| Crystal | Space group | Case | Theory | Result |
|---|---|---|---|---|
| Sb2 Se2 Te1 | No. 166 | - | rVV10 | formation energy per atom -0.2 eV/atom |
| TiMoCu intermetallic | No. 129 | - | PBEsol | density of electronic states g(E) within roughly 0.2 eV on either side of the Fermi level 0.518 states/eV per atom; shear modulus (VRH average) 86.95 GPa; VRH Young's modulus 226.0 GPa; C11 309.3 GPa; C12 141.4 GPa; C13 120.2 GPa |
| cerium osmium silicide CeOsSi₃ | No. 107 | - | MACE-MPA-0 (machine-learned potential) | lowest zone-center optical phonon frequency (negative if imaginary) 96.12 cm^-1 |
| ScWN3 | Ama2 | on the lattice of YWN3 | HSE06 | calculated energy gap 2.0 eV |